First-principles data

r2SCAN+rVV10 predicts that the NaPrO2 (001) surface [I4_1/amd, #141] (against: Si) (remark: 4f levels left out) has a semilocal ionisation potential IP = E_vac − EV of 4.23 eV and an electron affinity χ from a semilocal functional of 0.33 eV.

DFT-r2SCAN gives the (10-10) surface of SbSi6N7 [P31c] a semilocal ionisation potential IP = E_vac − EV of 5.46 eV and an electron affinity χ from a semilocal functional of 2.51 eV.

r2SCAN+rVV10 predicts that the wadeite-type K2Si4O9 (10-10) surface (remark: a learned potential puts a cut that couldn't be used 0.23 J/m² lower) has a semilocal ionisation potential IP = E_vac − EV of 6.58 eV and an electron affinity χ from a semilocal functional of 1.02 eV.

r2SCAN+rVV10 predicts that the SrH2S4 (100) surface [P2_1, #4] has a semilocal ionisation potential IP = E_vac − EV of 5.06 eV and an electron affinity χ from a semilocal functional of 3.07 eV.

r2SCAN+U+rVV10 gives the Ni2VRe2AsO14 (0001) surface [P-31c, #163] a semilocal ionisation potential IP = E_vac − EV of 9.14 eV and an electron affinity χ from a semilocal functional of 7.72 eV.

r2SCAN+rVV10 gives the (0001) surface of K2BaO2 [P-3m1] a semilocal ionisation potential IP = E_vac − EV of 1.46 eV and an electron affinity χ from a semilocal functional of -1.30 eV.

r2SCAN+rVV10 predicts that the PbTi2O6 (10-1) surface [C2/m, #12] (remark: about 0.3 eV more on a face of like energy) has a semilocal ionisation potential IP = E_vac − EV of 7.55 eV and an electron affinity χ from a semilocal functional of 6.11 eV.

r2SCAN+rVV10 predicts that the (001) surface of LiCdZnInS4 [P2/m] has a semilocal ionisation potential IP = E_vac − EV of 6.80 eV and an electron affinity χ from a semilocal functional of 4.84 eV.

r2SCAN+D3 gives the (0001) surface of Ca2Hg5Cd5O10(OH)2Cl2 [R3m] a semilocal ionisation potential IP = E_vac − EV of 8.03 eV and an electron affinity χ from a semilocal functional of 6.58 eV.

r2SCAN+rVV10 gives the (100) surface of PbUO4 [Pbcm] a semilocal ionisation potential IP = E_vac − EV of 4.79 eV and an electron affinity χ from a semilocal functional of 3.12 eV.

r2SCAN+rVV10 predicts that the (001) surface of NiTc2O8 [C2/m] has a semilocal ionisation potential IP = E_vac − EV of 8.22 eV and an electron affinity χ from a semilocal functional of 5.69 eV.

r2SCAN+rVV10 predicts that the Sr4YBi2AlO12 (001) surface [P-1, #2] (against: water) (remark: from the mean of two faces 1.7 eV apart) has a semilocal ionisation potential IP = E_vac − EV of 5.18 eV and an electron affinity χ from a semilocal functional of 3.15 eV.

r2SCAN+rVV10 predicts that the (001) surface of Li2(NH3)2AsH [C2] has a semilocal ionisation potential IP = E_vac − EV of 2.88 eV and an electron affinity χ from a semilocal functional of 0.73 eV.

r2SCAN+rVV10 predicts that the CsAl7Sb4As2Te2 (001) surface [I-4m2, #119] has a semilocal ionisation potential IP = E_vac − EV of 1.51 eV and an electron affinity χ from a semilocal functional of 0.26 eV.

r2SCAN+U+rVV10 predicts that the MgMo3F20 (010) surface [P2_1/c, #14] has a semilocal ionisation potential IP = E_vac − EV of 9.22 eV and an electron affinity χ from a semilocal functional of 6.69 eV.

r2SCAN+rVV10 predicts that the (010) surface of SrTaO2N [Cmcm] has a semilocal ionisation potential IP = E_vac − EV of 3.44 eV and an electron affinity χ from a semilocal functional of 2.20 eV.

r2SCAN+rVV10 predicts that the Sr2TeBr2 (11-20) surface [P-3m1, #164] has a semilocal ionisation potential IP = E_vac − EV of 5.18 eV and an electron affinity χ from a semilocal functional of 1.87 eV.

r2SCAN+rVV10 gives the Na6BiNb5F36 (001) surface [P1, #1] (remark: from the mean of two unlike faces) a semilocal ionisation potential IP = E_vac − EV of 11.01 eV and an electron affinity χ from a semilocal functional of 7.22 eV.

r2SCAN+rVV10 predicts that the chalcopyrite CuAlTe2 (110) surface has a semilocal ionisation potential IP = E_vac − EV of 4.99 eV and an electron affinity χ from a semilocal functional of 3.29 eV.

DFT-r2SCAN gives the Rb4Dy3BiO8 (10-11) surface [P6_3/mmc, #194] (remark: a learned potential puts a cut that couldn't be used 0.08 J/m² lower; 4f levels left out) a semilocal ionisation potential IP = E_vac − EV of 3.70 eV and an electron affinity χ from a semilocal functional of 0.51 eV.

r2SCAN+U+rVV10 gives the columbite-type NiV2O6 (010) surface a semilocal ionisation potential IP = E_vac − EV of 8.15 eV and an electron affinity χ from a semilocal functional of 6.05 eV.

r2SCAN+rVV10 gives the SnGeO2F4 (001) surface [P-1, #2] a semilocal ionisation potential IP = E_vac − EV of 10.66 eV and an electron affinity χ from a semilocal functional of 7.17 eV.

r2SCAN+rVV10 predicts that the In2O3 (0001) surface [P-3, #147] has a semilocal ionisation potential IP = E_vac − EV of 8.15 eV and an electron affinity χ from a semilocal functional of 6.75 eV. Measurements on In2O3 (Ia-3) find an ionisation energy of 8.15 eV and an electron affinity of 4.45 eV.

DFT-r2SCAN gives the HfZrO4 (11-1) surface [P-1, #2] (against: InP) a semilocal ionisation potential IP = E_vac − EV of 7.18 eV and an electron affinity χ from a semilocal functional of 2.88 eV.